Calculations on BaMgAu$_{4}$Ga$_{2}$ (space group R$\bar{3}$m, rhombohedral) with r²SCAN yield a partial DOS of Ba 5d states at E$_{F}$ per eV and Ba atom of 0.53, a partial DOS of Au 5d states at E$_{F}$ per eV and Au atom of 0.090, a partial DOS of Ga 4s states at E$_{F}$ per eV and Ga atom of 0.10 and a partial DOS of Ga 4p states at E$_{F}$ per eV and Ga atom of 0.61.

Calculations on Nb$_{6}$InSn (space group Amm2, orthorhombic) with r²SCAN yield a K$_{0}$ of 160 GPa.

With r²SCAN, we obtain for Li$_{2}$InGaO$_{4}$ (space group P2/m, monoclinic) a m$_{e}$* of 0.39 m_e.

With r²SCAN, we obtain for Cs2Pu3O8(TeO3)2 (space group P-1) a heat of formation of -2.24 eV per atom.

With r²SCAN, we obtain for Ca$_{2}$PtAu (space group Fm$\bar{3}$m, cubic) a mean Bader charge on calcium atoms of 1.38 e, a mean Bader charge on platinum atoms of -1.57 e and a mean Bader charge on gold atoms of -1.19 e.

Calculations on InSn$_{2}$Se$_{3}$ (space group Immm, orthorhombic) with r²SCAN+rVV10 yield an absorption cross section per unit volume of a small sphere in water from 400 to 700 nm of 9.7 μm²/μm³ and an absorption cross section per unit volume of a small sphere in water from 700 to 1350 nm of 4.6 μm²/μm³.

With r²SCAN, we obtain for La3Au4Sn2 (space group C2/m) (remark: metallic, and in good metals electrons carry most of the heat) a ratio of bulk to shear moduli (K/G) of 2.30, a compressional wave velocity of 3.43 km s⁻¹, a speed of sound (transverse waves) of 1.80 km s⁻¹, an average speed of sound of 2.01 km s⁻¹, a Debye temperature (Θ$_{D}$) of 204 K and a glass limit of κ$_{lat}$ of 0.45 W/(m·K).

With r²SCAN, we obtain for MnCo$_{2}$GaC (space group P4/mmm, tetragonal) a magnitude of e²qQ/h at the Co site of 30.8 MHz, a frequency of the uppermost Co NQR line of 6.49 MHz, an EFG tensor eigenvalue V$_{zz}$ for Ga of 3.25 ×10²¹ V/m², an asymmetry parameter η of the Ga EFG tensor of 0.15, a magnitude of e²qQ/h at the Ga site of 13.4 MHz and a frequency of the uppermost Ga NQR line of 6.75 MHz.

Calculations on Sc$_{2}$Hf$_{3}$NbN$_{6}$ (space group C2/m, monoclinic) with r²SCAN yield a Hf–N nearest-neighbor distance of 2.19 Å, a Sc–N nearest-neighbor distance of 2.24 Å and a Nb–N nearest-neighbor distance of 2.28 Å.

With r²SCAN, we obtain for Mg2MnRhAs2 (space group Ibam) a resistivity–mean free path product along the worst axis of 37.9 ×10⁻¹⁶ Ω m².

With r²SCAN shifted to the HSE06 gap, we obtain for rhombohedral BaPtH6 (space group R-3m, rhombohedral) a long-wavelength limit of the optical refractive index n$_{∞}$ of 2.06, an electronic contribution to the dielectric constant of 4.22, a n(589 nm) of 2.13, an optical anisotropy Δn in the long-wavelength limit of 0.005, a birefringence value (Δn) at λ = 589 nm of 0.007 and an Abbe no. of 20.

Calculations on La2Rh2Pd (space group Immm) with r²SCAN yield an atomic volume of 21.6 Å³/atom.

Calculations on KNaAgSb (space group P21/m) with r²SCAN+rVV10 yield an Ag–Sb nearest-neighbor distance of 2.70 Å, a Na–Sb nearest-neighbor distance of 3.20 Å and a K–Ag nearest-neighbor distance of 3.45 Å.

With r²SCAN+rVV10, we obtain for C$_{7}$H$_{2}$NBr$_{2}$Cl (space group P2$_{1}$/m, monoclinic) a m$_{e}$* of 3.60 m_e.

With r²SCAN, we obtain for Ti$_{3}$SnB (space group P6$_{3}$/mmc, hexagonal) a K$_{0}$ of 128 GPa.

With r²SCAN, we obtain for Mg$_{6}$InGa (space group C2/m, monoclinic) a C11 of 73.4 GPa, a C12 of 31.7 GPa, a C13 of 29.4 GPa, a C22 of 72.8 GPa, a C23 of 32.2 GPa and a C33 of 75.3 GPa.